Relaxed structures from a DFT study of interstitial B at the Si core of the Frank partial of vacancy type in SiC (P63mc)

They can include metastable forms and reference structures, such as a clean host or a free molecule. Learned potentials proposed many of the starting structures, and made any amorphous part.

The defect in the perfect supercell (BC384Si384, net moment 1 μB), relaxed in r2SCAN:
769
Lattice="15.992 -20.1532 0 15.992 20.1532 0 0 0 12.3107" pbc="T T T"
C 15.996 -18.294 0.017
C 17.77 -15.741 0
Si 15.993 -15.119 0.003
C 10.661 -13.228 0.002
C 15.993 -13.23 0.002
Si 14.216 -12.599 0.002
Si 19.55 -12.595 0
C 8.885 -10.701 0.001
C 14.216 -10.704 0.002
C 19.547 -10.701 0.001
Si 10.662 -10.079 0.001
Si 15.993 -10.081 0.002
Si 21.323 -10.077 0
C 10.662 -8.19 0.001
C 15.992 -8.192 0.001
C 21.321 -8.189 0.001
Si 7.108 -7.556 0.001
Si 12.44 -7.56 0.001
Si 17.768 -7.56 0.001
Si 23.097 -7.559 0.001
C 7.109 -5.661 0.001
C 12.441 -5.665 0.001
C 17.768 -5.666 0.001
C 23.095 -5.664 0.002
Si 5.332 -5.034 0.001
Si 10.665 -5.041 0.001
Si 15.993 -5.042 0.001
Si 21.319 -5.041 0.002
Si 26.646 -5.042 0.001
C 10.669 -3.152 0
C 15.993 -3.153 0.001
C 21.317 -3.152 0.002
C 26.641 -3.153 0.001
C 5.336 -3.147 0.003
Si 3.561 -2.502 0.002
Si 8.896 -2.519 -0.001
Si 14.219 -2.521 0.001
Si 19.542 -2.521 0.002
Si 24.864 -2.521 0.001
C 14.221 -0.626 0
C 19.541 -0.626 0.002
C 24.857 -0.627 0.001
Si 15.995 -0.002 0.001
Si 21.316 -0.001 0.002
Si 26.629 -0.004 -0.001
C 15.997 1.887 0.001
C 21.319 1.888 0.002
C 26.642 1.886 0.001
Si 12.45 2.519 0
Si 17.771 2.519 0.001
Si 23.095 2.519 0.002
Si 28.419 2.515 0.002
C 12.447 4.414 0
C 17.772 4.414 0.001
C 23.098 4.414 0.002
C 28.426 4.41 0.003
Si 10.671 5.039 -0.001
Si 15.996 5.037 0.001
Si 21.323 5.038 0.002
Si 26.651 5.036 0.002
C 10.666 6.926 0
C 15.994 6.925 0.001
C 21.323 6.927 0.002
Si 8.889 7.56 -0.001
Si 14.218 7.555 0.001
Si 19.547 7.558 0.001
Si 24.876 7.557 0.002
C 14.215 9.449 0.001
C 8.885 9.453 0
C 19.546 9.453 0.001
Si 10.661 10.074 0.001
Si 15.992 10.072 0
Si 21.322 10.078 0.002
C 10.658 11.962 0.001
C 15.989 11.96 -0.001
C 21.322 11.969 0.002
Si 12.434 12.591 0.001
Si 17.768 12.592 0.001
C 12.431 14.485 0.001
C 17.762 14.488 -0.001
Si 15.086 -17.641 1.545
C 15.101 -15.745 1.539
Si 13.324 -15.12 1.541
Si 18.669 -15.119 1.541
C 13.326 -13.23 1.541
C 18.662 -13.229 1.54
Si 11.55 -12.598 1.541
Si 16.883 -12.6 1.541
C 11.55 -10.703 1.54
C 16.881 -10.705 1.54
C 22.213 -10.697 1.54
Si 7.997 -10.077 1.54
Si 13.327 -10.08 1.54
Si 18.658 -10.079 1.54
C 7.997 -8.188 1.54
C 13.327 -8.191 1.54
C 18.657 -8.191 1.54
C 23.986 -8.189 1.54
Si 9.774 -7.559 1.54
Si 15.104 -7.561 1.54
Si 20.433 -7.559 1.54
Si 25.762 -7.559 1.54
C 9.777 -5.664 1.539
C 15.105 -5.666 1.54
C 20.432 -5.665 1.54
C 25.759 -5.665 1.54
Si 8.001 -5.039 1.539
Si 13.329 -5.042 1.54
Si 18.656 -5.041 1.54
Si 23.982 -5.041 1.54
C 8.007 -3.15 1.539
C 13.331 -3.153 1.54
C 18.655 -3.153 1.54
C 23.979 -3.152 1.541
C 29.305 -3.151 1.541
C 2.627 -3.109 1.537
Si 6.233 -2.517 1.538
Si 11.557 -2.521 1.539
Si 16.88 -2.521 1.54
Si 22.204 -2.521 1.541
Si 27.524 -2.521 1.542
C 6.261 -0.618 1.536
C 11.562 -0.625 1.539
C 16.881 -0.626 1.54
C 22.201 -0.626 1.541
C 27.505 -0.628 1.543
Si 8.032 0.005 1.538
Si 13.336 -0.001 1.539
Si 18.656 -0.002 1.54
Si 23.975 -0.002 1.541
Si 29.276 -0.009 1.545
Si 3.114 0.17 1.53
C 8.021 1.895 1.538
C 13.336 1.887 1.539
C 18.658 1.887 1.54
C 23.981 1.887 1.541
C 29.302 1.881 1.541
C 2.78 2.014 1.523
Si 9.793 2.523 1.539
Si 15.11 2.519 1.54
Si 20.433 2.519 1.541
Si 25.758 2.517 1.542
Si 4.526 2.599 1.534
C 9.786 4.417 1.539
C 15.109 4.413 1.54
C 20.435 4.414 1.54
C 25.762 4.413 1.542
C 4.485 4.467 1.538
Si 8.011 5.045 1.539
Si 13.333 5.037 1.54
Si 18.659 5.038 1.54
Si 23.986 5.038 1.541
C 8.003 6.931 1.539
C 13.33 6.925 1.54
C 18.659 6.927 1.54
C 23.988 6.927 1.54
Si 6.226 7.564 1.54
Si 11.553 7.556 1.539
Si 16.882 7.556 1.54
Si 22.211 7.559 1.54
C 11.549 9.45 1.54
C 16.881 9.45 1.54
C 22.211 9.454 1.54
Si 7.997 10.077 1.54
Si 13.325 10.071 1.54
Si 18.657 10.075 1.54
C 13.321 11.958 1.54
C 18.656 11.964 1.539
Si 15.097 12.584 1.54
Si 20.43 12.601 1.539
C 15.093 14.474 1.539
C 20.426 14.502 1.539
Si 13.318 15.109 1.54
Si 18.645 15.127 1.538
Si 16.768 17.503 1.526
C 16.231 19.25 1.503
B 1.404 -0.223 1.865
C 15.963 -18.257 3.083
Si 17.778 -17.656 3.066
C 17.77 -15.749 3.076
Si 15.994 -15.123 3.079
C 10.661 -13.228 3.08
C 15.993 -13.232 3.079
C 21.332 -13.213 3.084
Si 14.216 -12.6 3.079
Si 19.55 -12.596 3.079
C 8.884 -10.701 3.079
C 14.216 -10.704 3.079
C 19.547 -10.702 3.079
Si 10.662 -10.079 3.079
Si 15.993 -10.081 3.079
Si 21.323 -10.077 3.079
C 10.662 -8.19 3.079
C 15.992 -8.192 3.079
C 21.321 -8.189 3.079
Si 7.108 -7.557 3.078
Si 12.44 -7.56 3.079
Si 17.768 -7.56 3.079
Si 23.097 -7.559 3.079
C 7.11 -5.663 3.077
C 12.441 -5.665 3.079
C 17.768 -5.666 3.079
C 23.095 -5.664 3.079
Si 5.334 -5.037 3.077
Si 10.665 -5.041 3.078
Si 15.993 -5.042 3.079
Si 21.319 -5.041 3.079
Si 26.646 -5.042 3.08
C 5.339 -3.151 3.074
C 10.669 -3.152 3.078
C 15.993 -3.153 3.079
C 21.317 -3.152 3.079
C 26.641 -3.153 3.082
Si 3.566 -2.506 3.074
Si 8.896 -2.519 3.078
Si 14.219 -2.521 3.078
Si 19.542 -2.521 3.079
Si 24.864 -2.521 3.081
C 3.699 -0.621 3.133
C 8.907 -0.623 3.081
C 14.221 -0.626 3.078
C 19.541 -0.626 3.079
C 24.856 -0.626 3.082
C 30.094 -0.624 3.139
Si 5.432 0.01 3.113
Si 10.68 0 3.079
Si 15.995 -0.002 3.079
Si 21.316 -0.001 3.079
Si 26.629 -0.003 3.086
C 5.372 1.904 3.079
C 10.677 1.889 3.079
C 15.997 1.887 3.079
C 21.319 1.888 3.079
C 26.642 1.886 3.083
Si 7.141 2.531 3.083
Si 12.45 2.519 3.079
Si 17.771 2.519 3.079
Si 23.095 2.519 3.08
Si 28.42 2.516 3.084
C 7.127 4.424 3.08
C 12.447 4.414 3.079
C 17.772 4.414 3.079
C 23.098 4.414 3.08
C 28.427 4.411 3.081
Si 10.671 5.039 3.079
Si 15.996 5.037 3.079
Si 21.323 5.038 3.079
Si 26.651 5.036 3.08
Si 5.353 5.059 3.085
C 10.666 6.927 3.079
C 15.995 6.925 3.079
C 21.323 6.927 3.079
Si 8.889 7.56 3.079
Si 14.218 7.556 3.078
Si 19.547 7.558 3.079
Si 24.876 7.557 3.079
C 14.215 9.449 3.079
C 8.885 9.453 3.079
C 19.546 9.453 3.079
Si 10.661 10.074 3.079
Si 15.992 10.072 3.079
Si 21.322 10.079 3.078
C 10.658 11.962 3.079
C 15.99 11.96 3.08
C 21.322 11.969 3.077
Si 12.434 12.591 3.079
Si 17.767 12.594 3.078
C 12.431 14.486 3.08
C 17.762 14.49 3.078
Si 15.972 15.079 3.094
C 15.956 16.948 3.109
Si 14.185 17.631 3.094
Si 31.859 0.007 3.171
Si 15.085 -17.627 4.627
C 15.1 -15.736 4.623
Si 13.323 -15.116 4.621
Si 18.659 -15.121 4.613
C 13.326 -13.228 4.619
C 18.66 -13.231 4.616
Si 11.549 -12.596 4.618
Si 16.882 -12.6 4.617
C 11.55 -10.702 4.618
C 16.881 -10.705 4.618
C 22.213 -10.698 4.62
Si 7.996 -10.077 4.617
Si 13.327 -10.08 4.618
Si 18.657 -10.08 4.618
C 7.996 -8.188 4.617
C 13.327 -8.191 4.618
C 18.656 -8.191 4.618
C 23.986 -8.189 4.618
Si 9.774 -7.559 4.617
Si 15.104 -7.561 4.618
Si 20.432 -7.559 4.618
Si 25.761 -7.56 4.618
C 9.776 -5.664 4.617
C 15.105 -5.666 4.618
C 20.431 -5.665 4.618
C 25.758 -5.666 4.618
Si 8 -5.04 4.617
Si 13.329 -5.042 4.617
Si 18.656 -5.041 4.618
Si 23.982 -5.041 4.618
C 8.006 -3.152 4.617
C 13.332 -3.153 4.617
C 18.655 -3.153 4.617
C 23.978 -3.153 4.619
C 29.296 -3.161 4.628
C 2.665 -3.142 4.611
Si 6.232 -2.518 4.618
Si 11.557 -2.521 4.617
Si 16.881 -2.521 4.617
Si 22.203 -2.521 4.618
Si 27.521 -2.523 4.626
C 0.869 -0.65 4.635
C 6.278 -0.624 4.644
C 11.563 -0.626 4.618
C 16.881 -0.626 4.617
C 22.2 -0.626 4.619
C 27.491 -0.628 4.639
Si 2.665 -0.001 4.593
Si 8.037 0.002 4.63
Si 13.337 -0.002 4.618
Si 18.655 -0.002 4.617
Si 23.973 -0.002 4.621
C 2.67 1.882 4.607
C 8.02 1.891 4.621
C 13.336 1.887 4.618
C 18.658 1.887 4.617
C 23.98 1.888 4.62
C 29.299 1.891 4.631
Si 4.454 2.52 4.61
Si 9.792 2.522 4.62
Si 15.111 2.518 4.618
Si 20.433 2.519 4.618
Si 25.756 2.519 4.621
C 4.449 4.416 4.612
C 9.785 4.416 4.619
C 15.109 4.413 4.618
C 20.435 4.414 4.618
C 25.762 4.414 4.62
Si 8.009 5.042 4.62
Si 13.334 5.037 4.618
Si 18.659 5.038 4.618
Si 23.986 5.038 4.619
C 8.002 6.93 4.619
C 13.33 6.925 4.617
C 18.659 6.926 4.617
C 23.987 6.927 4.618
Si 6.225 7.564 4.621
Si 11.553 7.556 4.618
Si 16.883 7.556 4.617
Si 22.211 7.559 4.618
C 11.549 9.449 4.617
C 16.881 9.45 4.617
C 22.211 9.454 4.617
Si 7.997 10.077 4.618
Si 13.325 10.071 4.617
Si 18.657 10.076 4.617
C 13.321 11.957 4.618
C 18.657 11.965 4.617
Si 15.096 12.582 4.623
Si 20.434 12.598 4.617
C 15.088 14.469 4.629
C 20.433 14.494 4.616
Si 13.314 15.105 4.623
Si 18.655 15.118 4.614
Si 16.867 17.614 4.621
Si 29.252 0.003 4.657
Si 17.769 -17.641 6.15
C 3.555 -0.622 6.149
C 15.987 -18.272 6.157
C 17.77 -15.745 6.154
Si 15.993 -15.118 6.159
C 10.66 -13.226 6.157
C 15.994 -13.23 6.158
C 21.327 -13.227 6.156
Si 14.216 -12.598 6.157
Si 19.548 -12.599 6.155
C 8.884 -10.7 6.157
C 14.216 -10.704 6.157
C 19.546 -10.704 6.156
Si 10.662 -10.078 6.157
Si 15.993 -10.081 6.157
Si 21.322 -10.078 6.157
C 10.662 -8.19 6.157
C 15.992 -8.192 6.157
C 21.32 -8.19 6.157
Si 7.108 -7.556 6.156
Si 12.44 -7.56 6.156
Si 17.768 -7.561 6.156
Si 23.096 -7.559 6.156
C 7.108 -5.661 6.155
C 12.441 -5.666 6.156
C 17.768 -5.666 6.156
C 23.093 -5.665 6.156
Si 5.331 -5.036 6.155
Si 10.665 -5.041 6.156
Si 15.993 -5.042 6.156
Si 21.318 -5.041 6.156
Si 26.643 -5.044 6.159
C 10.669 -3.153 6.156
C 15.994 -3.153 6.156
C 21.316 -3.152 6.156
C 26.636 -3.156 6.162
C 5.333 -3.147 6.154
Si 3.554 -2.514 6.153
Si 8.895 -2.52 6.157
Si 14.22 -2.522 6.156
Si 19.541 -2.521 6.156
Si 24.862 -2.521 6.16
C 8.912 -0.626 6.164
C 14.223 -0.627 6.155
C 19.54 -0.626 6.156
C 24.851 -0.626 6.164
C 30.188 -0.629 6.166
Si 5.34 0 6.155
Si 10.682 -0.001 6.16
Si 15.997 -0.002 6.156
Si 21.313 -0.001 6.157
Si 26.622 -0.001 6.169
Si 31.971 -0.011 6.172
C 5.339 1.888 6.152
C 10.677 1.888 6.158
C 15.997 1.887 6.156
C 21.318 1.888 6.157
C 26.639 1.889 6.163
Si 7.119 2.52 6.155
Si 12.45 2.519 6.157
Si 17.772 2.519 6.156
Si 23.093 2.52 6.158
Si 28.417 2.522 6.165
C 7.115 4.415 6.155
C 12.447 4.414 6.157
C 17.772 4.414 6.156
C 23.097 4.415 6.157
C 28.425 4.416 6.161
Si 5.336 5.037 6.154
Si 10.671 5.038 6.157
Si 15.997 5.037 6.156
Si 21.322 5.039 6.157
Si 26.649 5.039 6.159
C 10.666 6.926 6.157
C 15.995 6.925 6.156
C 21.323 6.928 6.157
Si 8.889 7.558 6.157
Si 14.218 7.556 6.156
Si 19.547 7.558 6.156
Si 24.875 7.558 6.157
C 14.216 9.449 6.156
C 8.885 9.452 6.157
C 19.546 9.453 6.156
Si 10.661 10.074 6.156
Si 15.993 10.072 6.157
Si 21.323 10.078 6.156
C 10.657 11.961 6.157
C 15.992 11.958 6.158
C 21.322 11.967 6.156
Si 12.433 12.59 6.157
Si 17.767 12.595 6.155
C 12.427 14.483 6.159
C 17.765 14.492 6.154
Si 15.983 15.105 6.159
C 15.98 16.992 6.161
Si 14.2 17.627 6.16
Si 15.1 -17.64 7.699
C 15.103 -15.744 7.698
Si 13.325 -15.116 7.697
Si 18.66 -15.12 7.693
C 13.327 -13.228 7.696
C 18.659 -13.231 7.695
Si 11.55 -12.597 7.696
Si 16.882 -12.6 7.696
C 11.55 -10.702 7.696
C 16.881 -10.705 7.696
C 22.211 -10.702 7.695
Si 7.996 -10.076 7.695
Si 13.328 -10.08 7.696
Si 18.657 -10.08 7.695
C 7.996 -8.188 7.695
C 13.328 -8.191 7.695
C 18.656 -8.192 7.695
C 23.984 -8.191 7.695
Si 9.774 -7.558 7.695
Si 15.104 -7.561 7.695
Si 20.432 -7.559 7.695
Si 25.76 -7.561 7.695
C 9.775 -5.663 7.695
C 15.105 -5.666 7.695
C 20.431 -5.665 7.695
C 25.754 -5.668 7.695
Si 7.998 -5.038 7.695
Si 13.33 -5.042 7.695
Si 18.655 -5.041 7.695
Si 23.979 -5.042 7.696
C 13.332 -3.154 7.695
C 18.655 -3.153 7.695
C 23.974 -3.154 7.696
C 29.305 -3.157 7.697
C 2.664 -3.149 7.694
C 8.001 -3.149 7.694
Si 6.223 -2.517 7.693
Si 11.558 -2.521 7.695
Si 16.881 -2.521 7.695
Si 22.2 -2.521 7.696
Si 27.527 -2.523 7.697
C 0.886 -0.631 7.705
C 6.229 -0.623 7.693
C 11.569 -0.627 7.695
C 16.881 -0.626 7.695
C 22.194 -0.626 7.696
C 27.524 -0.627 7.699
Si 2.668 -0.004 7.692
Si 8.01 -0.001 7.693
Si 13.34 -0.002 7.695
Si 18.655 -0.002 7.695
Si 23.965 -0.001 7.697
Si 29.304 -0.004 7.699
C 2.668 1.885 7.691
C 8.007 1.888 7.693
C 13.338 1.887 7.695
C 18.658 1.887 7.696
C 23.977 1.889 7.697
C 29.311 1.887 7.699
Si 4.447 2.517 7.691
Si 9.785 2.519 7.694
Si 15.111 2.519 7.695
Si 20.433 2.519 7.696
Si 25.753 2.522 7.698
C 4.447 4.412 7.694
C 9.78 4.414 7.694
C 15.11 4.413 7.695
C 20.435 4.414 7.696
C 25.76 4.416 7.697
Si 8.003 5.038 7.694
Si 13.334 5.037 7.695
Si 18.66 5.038 7.695
Si 23.985 5.039 7.697
C 8 6.926 7.694
C 13.331 6.925 7.695
C 18.659 6.926 7.695
C 23.987 6.928 7.696
Si 6.222 7.557 7.694
Si 11.554 7.557 7.695
Si 16.883 7.555 7.695
Si 22.211 7.559 7.696
C 11.551 9.45 7.695
C 16.882 9.448 7.695
C 22.211 9.454 7.695
Si 7.996 10.075 7.695
Si 13.327 10.072 7.695
Si 18.658 10.076 7.695
C 13.324 11.959 7.695
C 18.657 11.966 7.695
Si 15.1 12.589 7.695
Si 20.434 12.598 7.695
C 15.095 14.482 7.695
C 20.434 14.493 7.694
Si 13.317 15.107 7.696
Si 18.655 15.115 7.694
Si 16.874 17.627 7.696
C 15.992 -18.273 9.24
Si 17.772 -17.639 9.232
C 17.772 -15.744 9.234
Si 15.993 -15.122 9.236
C 10.66 -13.226 9.235
C 15.993 -13.232 9.236
C 21.327 -13.227 9.233
Si 14.216 -12.599 9.236
Si 19.548 -12.598 9.233
C 8.884 -10.7 9.234
C 14.216 -10.704 9.235
C 19.547 -10.704 9.234
Si 10.662 -10.079 9.235
Si 15.993 -10.081 9.235
Si 21.323 -10.077 9.233
C 10.662 -8.19 9.234
C 15.992 -8.192 9.234
C 21.32 -8.19 9.234
Si 7.108 -7.556 9.234
Si 12.44 -7.56 9.234
Si 17.768 -7.56 9.234
Si 23.096 -7.559 9.234
C 7.108 -5.661 9.234
C 12.441 -5.665 9.234
C 17.768 -5.666 9.234
C 23.094 -5.665 9.235
Si 5.331 -5.036 9.233
Si 10.665 -5.041 9.234
Si 15.993 -5.042 9.234
Si 21.318 -5.041 9.235
Si 26.642 -5.044 9.232
C 10.668 -3.152 9.233
C 15.994 -3.153 9.234
C 21.316 -3.152 9.235
C 26.635 -3.157 9.23
C 5.333 -3.147 9.234
Si 3.554 -2.516 9.233
Si 8.894 -2.52 9.232
Si 14.22 -2.522 9.234
Si 19.541 -2.521 9.235
Si 24.861 -2.522 9.232
C 3.558 -0.622 9.235
C 8.91 -0.625 9.224
C 14.223 -0.627 9.234
C 19.54 -0.626 9.235
C 24.851 -0.626 9.23
C 30.193 -0.629 9.234
Si 5.343 0.001 9.229
Si 10.681 -0.001 9.229
Si 15.997 -0.002 9.234
Si 21.313 -0.001 9.235
Si 26.621 -0.001 9.226
C 5.341 1.889 9.231
C 10.677 1.888 9.23
C 15.997 1.887 9.234
C 21.318 1.888 9.235
C 26.642 1.889 9.234
Si 7.12 2.52 9.231
Si 12.45 2.519 9.232
Si 17.772 2.519 9.235
Si 23.093 2.52 9.236
Si 28.421 2.523 9.233
C 7.115 4.415 9.233
C 12.447 4.413 9.233
C 17.772 4.414 9.234
C 23.097 4.415 9.236
C 28.426 4.415 9.235
Si 5.337 5.038 9.232
Si 10.671 5.038 9.232
Si 15.997 5.037 9.234
Si 21.322 5.039 9.235
Si 26.65 5.039 9.235
C 10.666 6.926 9.232
C 15.995 6.925 9.234
C 21.323 6.928 9.235
Si 8.889 7.558 9.232
Si 14.218 7.555 9.233
Si 19.547 7.558 9.234
Si 24.876 7.558 9.235
C 14.216 9.449 9.234
C 8.885 9.452 9.233
C 19.546 9.453 9.234
Si 10.661 10.073 9.233
Si 15.993 10.07 9.232
Si 21.323 10.078 9.234
C 10.657 11.96 9.233
C 15.992 11.957 9.231
C 21.322 11.967 9.234
Si 12.432 12.589 9.232
Si 17.767 12.595 9.234
C 12.425 14.481 9.231
C 17.765 14.492 9.234
Si 15.983 15.105 9.231
C 15.982 16.995 9.232
Si 14.201 17.627 9.233
Si 15.986 20.144 9.239
C 6.273 -0.623 10.745
Si 29.251 0.001 10.741
Si 15.101 -17.642 10.777
C 15.104 -15.747 10.777
Si 13.325 -15.12 10.775
Si 18.661 -15.117 10.773
C 13.327 -13.231 10.774
C 18.661 -13.229 10.773
Si 11.55 -12.598 10.774
Si 16.882 -12.599 10.774
C 11.55 -10.703 10.773
C 16.881 -10.705 10.773
C 22.213 -10.697 10.77
Si 7.996 -10.076 10.773
Si 13.328 -10.08 10.774
Si 18.658 -10.08 10.773
C 7.996 -8.188 10.773
C 13.328 -8.192 10.773
C 18.656 -8.191 10.773
C 23.986 -8.189 10.773
Si 9.774 -7.559 10.773
Si 15.104 -7.561 10.773
Si 20.432 -7.559 10.773
Si 25.761 -7.56 10.773
C 9.776 -5.664 10.773
C 15.105 -5.666 10.773
C 20.431 -5.665 10.773
C 25.758 -5.666 10.773
Si 8 -5.04 10.773
Si 13.329 -5.042 10.773
Si 18.656 -5.041 10.773
Si 23.982 -5.041 10.773
C 8.005 -3.151 10.772
C 13.332 -3.153 10.772
C 18.655 -3.153 10.774
C 23.978 -3.153 10.773
C 29.293 -3.164 10.762
C 2.666 -3.143 10.776
Si 6.231 -2.518 10.77
Si 11.557 -2.521 10.772
Si 16.881 -2.521 10.773
Si 22.203 -2.521 10.773
Si 27.519 -2.524 10.766
C 0.886 -0.641 10.794
C 11.563 -0.626 10.77
C 16.881 -0.626 10.773
C 22.2 -0.626 10.773
C 27.491 -0.629 10.756
Si 2.677 0.003 10.781
Si 8.035 0.002 10.758
Si 13.337 -0.002 10.771
Si 18.655 -0.002 10.774
Si 23.973 -0.002 10.773
C 2.677 1.887 10.771
C 8.021 1.891 10.765
C 13.336 1.887 10.771
C 18.658 1.887 10.774
C 23.98 1.888 10.774
C 29.306 1.889 10.77
Si 4.46 2.523 10.772
Si 9.792 2.522 10.768
Si 15.111 2.518 10.772
Si 20.433 2.519 10.774
Si 25.756 2.519 10.774
C 4.451 4.418 10.775
C 9.785 4.416 10.77
C 15.109 4.413 10.773
C 20.435 4.414 10.774
C 25.762 4.414 10.774
Si 8.009 5.042 10.768
Si 13.333 5.037 10.772
Si 18.659 5.038 10.773
Si 23.986 5.038 10.774
C 8.002 6.93 10.77
C 13.33 6.925 10.772
C 18.659 6.926 10.773
C 23.987 6.927 10.774
Si 6.226 7.564 10.768
Si 11.553 7.556 10.772
Si 16.883 7.556 10.773
Si 22.211 7.559 10.773
C 11.549 9.449 10.772
C 16.882 9.45 10.772
C 22.211 9.454 10.773
Si 7.997 10.077 10.771
Si 13.325 10.07 10.772
Si 18.658 10.076 10.772
C 13.32 11.955 10.772
C 18.657 11.965 10.772
Si 15.095 12.579 10.766
Si 20.434 12.598 10.773
C 15.086 14.464 10.757
C 20.433 14.494 10.773
Si 13.312 15.103 10.767
Si 18.656 15.117 10.774
Si 16.871 17.613 10.773
Si 31.845 -0.028 12.238
Si 17.79 -17.636 12.309
C 21.333 -13.213 12.306
C 3.675 -0.611 12.255
C 8.907 -0.623 12.306
C 30.086 -0.63 12.257
Si 5.424 0.011 12.274
Si 10.68 0 12.309
C 5.375 1.905 12.303
C 10.677 1.889 12.309
Si 7.143 2.531 12.303
C 7.128 4.424 12.308
Si 5.353 5.06 12.304
Si 15.969 15.07 12.291
C 15.949 16.934 12.268
Si 14.179 17.622 12.296
